## unmodified ZrO2(001) in the monoclinic phase, ordered monolayer of the phosphonic acid C4H11O3P (R-PO(OH)2 → RPO3H* + H*, R = butyl, H* on a surface anion), Γ = 3.73 molecules nm⁻², 1/cell
rev-vdW-DF2 results
remark: this kind of calculation missed its lab check; such changes were mostly too negative; the surface may rebuild to a lower form
work function shift ΔΦ on coating (vacuum-level step, excluding band bending): -1.27 eV

## bulk ZrF4 (C2/c), etch reaction ZrF4(s) + 3 Hdmae(g) → ZrF(dmae)3(g) + 3 HF(g) (dmae = 2-dimethylaminoethoxide)
HSE06-D3(BJ)//r2SCAN+rVV10 results
remark: only r2SCAN+rVV10 has a lab check's verdict
overall reaction energy, normalized per atom removed: 2.47 eV

## VN (P-6m2), aluminum diffusion by exchange with a vacancy, Al on an N site next to an N vacancy, the lowest-energy complex having Al shifted to V's site, μ limits set by elemental references or spontaneous vacancies, other phases excluded
optB86b-vdW on r2SCAN geometries results
remark: the same calculation in r2SCAN missed its lab check; a structure wasn't relaxed in its final electronic state; an upper bound; diffusion in real samples may be far faster
diffusion activation energy at the equilibrium vacancy concentration under V-rich conditions: 3.30 eV
diffusion activation energy at the equilibrium vacancy concentration under N-rich conditions: 6.04 eV

## (111)-oriented Si slab terminated with one Cl per top atom and then given 5.2 F-for-Cl substitutions per nm², recoil ejection of SiF from the surface, center-of-mass impulse on SiF along the outward normal, with its Si atom 2.06 Å below the highest atom and 3 Si-Si bonds to the substrate, cell area 1.15 nm², T = 0 K
r2SCAN molecular dynamics results
remark: this method missed its lab check on differences between elements' cohesive energies; the threshold for a recoil of one of its atoms alone could be quite different
threshold recoil energy: 7.34 eV
ratio of threshold recoil energy to frozen-atom removal energy: 1.20

## 3C-SiC, silver at the silicon position, N↑ − N↓ equivalent to 2 μB at q = +1 and 3 μB at q = 0
HISS + one-dimensional multiphonon theory with HSE06 coupling results
remark: such values missed their lab check badly, and real capture can be far faster
σ_p(T = 300 K) for direct multiphonon capture of a hole at a defect of charge 0: 7e-16 cm²

## layered hexagonal GaN alloyed with Be and Ti (16.7% and 16.7% of the cation sublattice, respectively), flat layers imposed, 0 GPa, Ga32Be8Ti8N48 quasirandom supercell, single configuration
r2SCAN+rVV10 results
remark: not checked against measurements
relative energy with respect to the wurtzite phase: 310.5 meV per formula unit

## B2H6 on chlorinated monoclinic HfO2(-111) with 2.3 terminal and 6.9 bridging Cl per nm², intact molecule, surface coverage 0.76 nm^-2
RPBE-D3//r2SCAN+rVV10 results
remark: not checked against measurements
adsorbate binding energy E_b (more negative = stronger binding): -0.25 eV

## rock salt Al0.75Sc0.25N with C on 2.08% of the anion sites and O on 2.08% of the anion sites, stress-free, one quasi-random Al36Sc12CN46O cell
HSE06 on r2SCAN+rVV10 geometries results
remark: the same calculation in r2SCAN+rVV10 missed its lab check
relative energy with respect to the wurtzite phase: 170.4 meV per formula unit

## rutile TiO2, platinum at the titanium position, charge +1, spin 1/2, about C1 symmetry, nucleus: Pt with 6 O at 1.90 to 1.99 Å, part of the defect, 1.9 Å from the atom with the most spin
r2SCAN on HSE06 geometries results
remark: transition-metal guests' couplings missed their lab check; the orbital term is left out, and may be large; in a test radical the isotropic part was over 25% off the all-electron value
axial component (A_∥ − A_iso)/2 of the ¹⁹⁵Pt hyperfine tensor: -135 MHz

## a-Si3N4 with 4.3 NH2/nm² and 4.3 NH/nm², C atom (in a molecule with no bond to the surface; bonded to 3 H and O) of intact adsorbed MeOH, θ = 0.86 nm⁻²
PBEsol ΔSCF on r2SCAN+rVV10 geometries results
remark: its lab check passed, but had no case like this; one small patch, and a learned potential made the glass; the surface is metastable, as it has a lower form
C 1s BE (vs. E_vac of the adsorbate-free surface, one-point calibration to experiment): 290.52 eV

## borophosphosilicate glass with three B and two P to 14 Si (modelled as Si28B6P4O75), reaction P-O + CH3OH → P-OCH3 + H-O of one molecule with one P-O bond, at one 1.57 Å bond picked as typical, with the attacked P bonded to 4 O, and the leaving O to 1 P and 1 Si at an angle of 163° to the bond
r2SCAN+rVV10 results
remark: this method missed its lab check on reaction energies; the glass is a bond-switching model
energy change on reaction, starting from the free gas and the gas-free glass (negative when favoured): -0.02 eV

## vitreous GeSe, one H2 molecule, lowest-energy solute site in one amorphous cell, centred 2.36 Å from the nearest atom of the solute-free host, minimum solute–host separation r(H–Se) = 2.84 Å
r2SCAN+rVV10 results
remark: not checked against measurements; a learned potential made the glass; bonds of the glass change
ΔE_sol (free gas → dissolved state, negative if exothermic): 0.14 eV
ZPE correction to the solution energy: 0.08 eV